Na3VCl6 (P2_1/c, no. 14) by r²SCAN+rVV10 => degree of spin polarisation of a current flowing in the best direction 0.0 %, maximal altermagnetic spin-splitting energy 0.00 eV, avg. altermagnetic splitting ΔE_avg 0.000 eV, energy of the lowest non-altermagnetic order relative to the lowest altermagnetic order -15.3 meV per magnetic atom
Mn2CrBrCl5 (Cm) by r²SCAN+U+rVV10 => degree of spin polarisation of a current flowing in the best direction 0.0 %, maximal altermagnetic spin-splitting energy 0.00 eV, avg. altermagnetic splitting ΔE_avg 0.000 eV
rhombohedral HgMnO3 by r²SCAN+U => degree of spin polarisation of a current flowing in the best direction 0.0 %, maximal altermagnetic spin-splitting energy 0.00 eV, avg. altermagnetic splitting ΔE_avg 0.000 eV, energy of the lowest non-altermagnetic order relative to the lowest altermagnetic order -27.4 meV per magnetic atom
RuO2 (P42/mnm) by r²SCAN+rVV10 => degree of spin polarisation of a current flowing in the best direction 3 %, maximal altermagnetic spin-splitting energy 0.68 eV, avg. altermagnetic splitting ΔE_avg 0.139 eV, energy of the lowest non-altermagnetic order relative to the lowest altermagnetic order 22.8 meV per magnetic atom
tetragonal CuCr2O4 (I4_1/amd, no. 141) by r²SCAN+U => degree of spin polarisation of a current flowing in the best direction 0.0 %, maximal altermagnetic spin-splitting energy 0.00 eV, avg. altermagnetic splitting ΔE_avg 0.000 eV, energy of the lowest non-altermagnetic order relative to the lowest altermagnetic order -77.0 meV per magnetic atom
Li2Fe2OSe3 (Pc, no. 7) by r2SCAN meta-GGA => degree of spin polarisation of a current flowing in the best direction 0.0 %, maximal altermagnetic spin-splitting energy 0.00 eV, avg. altermagnetic splitting ΔE_avg 0.000 eV, energy of the lowest non-altermagnetic order relative to the lowest altermagnetic order -158.4 meV per magnetic atom
Ag2TcF6 (P42/mnm) by r2SCAN meta-GGA => degree of spin polarisation of a current flowing in the best direction 0.0 %, maximal altermagnetic spin-splitting energy 0.00 eV, avg. altermagnetic splitting ΔE_avg 0.000 eV, energy of the lowest non-altermagnetic order relative to the lowest altermagnetic order -0.2 meV per magnetic atom
CrF4 (P2_1/c, no. 14) by r²SCAN+U => degree of spin polarisation of a current flowing in the best direction 0.0 %, maximal altermagnetic spin-splitting energy 0.00 eV, avg. altermagnetic splitting ΔE_avg 0.000 eV, energy of the lowest non-altermagnetic order relative to the lowest altermagnetic order -0.2 meV per magnetic atom
NaV2F5 (Imm2, no. 44) by r²SCAN+U => degree of spin polarisation of a current flowing in the best direction 0.0 %, maximal altermagnetic spin-splitting energy 0.00 eV, avg. altermagnetic splitting ΔE_avg 0.000 eV, energy of the lowest non-altermagnetic order relative to the lowest altermagnetic order -5.1 meV per magnetic atom
Li2MnF5 (C2/c) by r²SCAN+U => degree of spin polarisation of a current flowing in the best direction 0.0 %, maximal altermagnetic spin-splitting energy 0.00 eV, avg. altermagnetic splitting ΔE_avg 0.000 eV, energy of the lowest non-altermagnetic order relative to the lowest altermagnetic order -0.4 meV per magnetic atom
BaCu2(BO3)2 (I4/mcm) by r2SCAN meta-GGA => degree of spin polarisation of a current flowing in the best direction 0.0 %, maximal altermagnetic spin-splitting energy 0.00 eV, avg. altermagnetic splitting ΔE_avg 0.000 eV, energy of the lowest non-altermagnetic order relative to the lowest altermagnetic order -3.0 meV per magnetic atom
Li2TiCl4 (Imma, no. 74) by r²SCAN+U+rVV10 => degree of spin polarisation of a current flowing in the best direction 0.0 %, maximal altermagnetic spin-splitting energy 0.00 eV, avg. altermagnetic splitting ΔE_avg 0.000 eV, energy of the lowest non-altermagnetic order relative to the lowest altermagnetic order -0.5 meV per magnetic atom